We ran PET-OMat-S (machine-learned potential) on a neutral Ir-on-Y antisite in Ir4YSr (No. 216) (24-atom supercell, referenced to the pure elements) and found that its E_f is 4.70 eV. We ran r²SCAN on a (11-20)-oriented surface of NiSr2Ge (No. 160) (10.5 Å thick film) and found that its calculated bandgap is 0.00 eV. We ran mBEEF on a (101)-oriented surface of Cu4Ni2Y (No. 139) (7.6 Å thick film) and found that its DOS near E_F (about ±0.2 eV) is 0.593 states/eV per atom. We ran PBEsol on Al4CuAg (No. 156) and found that its frequency of the lowest Γ-point optical mode (negative values denote imaginary frequencies) is 65.98 1/cm. We ran LDA on a (101)-oriented surface of SnGe2 (No. 141) (H-capped slab of thickness 8.2 Å) and found that its surface energy referenced to the bulk and molecular H2 is 0.215 J m⁻². When SnVS4 (No. 14) is calculated with PBEsol, the unit cell dimension a is 5.856 Å, the b is 6.183 Å, the c is 6.211 Å, the ρ is 4.405 g cm⁻³, the average nearest-neighbor distance is 2.327 Å and the lattice parameter β (conventional cell) is 92.86 degrees. We ran PBEsol+DMFT on AuCo2Zr3 (No. 123) and found that its largest screened d-shell local moment in the paramagnetic phase is 0.559 Bohr magnetons, its max. instantaneous d moment is 1.518 Bohr magnetons and its m*/m_band is 1.522. We ran PBEsol+D3(BJ) on a (11-20)-oriented surface of ordered Mg0.5Hg0.25Zn0.25S (No. 156) (9.9 Å thick film) and found that its ionization potential (IP) is 5.83 eV. We ran HSE06 on Mg3Zr4 (P63/m) and found that its DOS near E_F (about ±0.4 eV) is 0.644 states/eV per atom. We ran r²SCAN+SOC on AlSc2YC (No. 123) and found that its DOS near E_F (about ±0.4 eV) is 0.297 states/eV per atom. When AgLi3Sc4Se8 (No. 82) is calculated with HSE06, the calculated bandgap is 1.58 eV. When V3TiO6 (No. 160) is calculated with PBEsol, the DOS near E_F (about ±0.4 eV) is 0.397 states/eV per atom. We ran PET-OMat-S (machine-learned potential) on Al2AuTi (No. 123) and found that its formation energy from the elements is -0.52 eV per atom. We ran optPBE-vdW on a (010)-oriented surface of ScYTe3 (No. 11) (6.3 Å thick film) and found that its conduction band minimum below the vacuum level is 4.48 eV. When a substitutional Au impurity at the Pt site (next to 3 Ge, 5 Pt and 2 Si) in ordered Pt3Ge1.5Si0.5 (No. 12) (substitution level 1/18) is calculated with LDA (VWN), the DOS near E_F (about ±0.4 eV) is 0.350 states/eV per atom. We ran HISS+SOC on a (100)-oriented surface of AuPtLaSi2 (No. 129) (8.6 Å thick film) (remark: doubtful: it includes the strain energy of another functional's geometry) and found that its surface energy per unit area is 1.52 J m⁻².